At the r²SCAN level, MgZnTe2 (P3m1) shows a computed E_g^dir of 1.827 eV.
At the HSE06@PBE level, monoclinic InGaAlN3 (#9) shows a computed E_g^dir of 2.886 eV.
At the HSEsol level, a sheet of ZrSnS4 shows a computed E_g^dir of 1.791 eV.
At the rev-vdW-DF2 level, a 2D sheet of BO2N (uniaxial strain of +0.5% in the sheet plane, transverse to the shortest primitive vector) shows a computed E_g^dir of 0.390 eV.